First-principles data

## Cr4AlB6 in Cmmm
DFT (r2SCAN) results
ρλ along the worst axis: 96.9 ×10⁻¹⁶ Ω m²
transport spin polarization: 33 %

## La3Mg4Ga4 in Immm
DFT (r2SCAN) results
ρλ along the worst axis: 76.8 ×10⁻¹⁶ Ω m²

## TbCuSb2 in P4/nmm
DFT (r2SCAN) results
ρλ along the worst axis: 63.2 ×10⁻¹⁶ Ω m²

## AlZn₁₂Ag₆ in R3̄
DFT (r2SCAN) results
ρλ along the worst axis: 22.0 ×10⁻¹⁶ Ω m²

## Zn₄Cu₄Sr in I4/m
DFT (r2SCAN) results
ρλ along the worst axis: 15.0 ×10⁻¹⁶ Ω m²

## PtPd₈Mn₂ in C2/m
DFT (r2SCAN) results
ρλ along the worst axis: 16.0 ×10⁻¹⁶ Ω m²

## Au₃Ni₂Hf₃ in P6̄2m
DFT (r2SCAN) results
ρλ along the worst axis: 25.0 ×10⁻¹⁶ Ω m²

## AlFe₈Ti₃ in R3m
DFT (r2SCAN) results
ρλ along the worst axis: 19.7 ×10⁻¹⁶ Ω m²
transport spin polarization: 14 %

## In₁₁Ni₆La₅ in Cmmm
DFT (r2SCAN) results
ρλ along the worst axis: 84.1 ×10⁻¹⁶ Ω m²

## Pd6AlSn in P4/mmm
DFT (r2SCAN) results
ρλ along the worst axis: 13.8 ×10⁻¹⁶ Ω m²

## PdSr₂ in Pnma
DFT (r2SCAN) results
ρλ along the worst axis: 51.1 ×10⁻¹⁶ Ω m²

## PdAuSe4 in P2/m
DFT (r2SCAN) results
ρλ along the worst axis: 33.1 ×10⁻¹⁶ Ω m²